1. Zr$_{2}$N$_{2}$S in #194: r²SCAN shifted to the HSE06 gap computed excess of the optical onset over the energy gap 1.89 eV, absorption threshold for vertical transitions at α = 10 μm⁻¹ 3.61 eV, direct contribution to the absorption coefficient at 589 nm 0.00 per μm, ideal solar cell efficiency η (thickness L = 0.5 μm, direct absorption) 1.0 %